Computed values

crystal & space group & method & remark & E_form [eV per atom] \\
\hline
HgMgSe2 & P3m1 & DFT (PBEsol) & - & -0.71 \\
Ge3Bi2Se3Te3 & C2/m, No. 12 & DFT (r2SCAN) & doubtful: it includes the strain energy of another functional's geometry & -0.07 \\
Al3B3N5Sb & Amm2 & DFT (PBE) & - & -0.26 \\
AlCuSSe & Cc, No. 9 & revPBE & doubtful: it includes the strain energy of another functional's geometry & -0.66 \\